[MS-PBEl] Rh6In3B2Sn2 (space group P-62m), point defect V_Sn^×, 26 atoms per supercell, pure elements as reference (remark: doubtful: it includes the strain energy of another functional's geometry): formation energy = 3.70 eV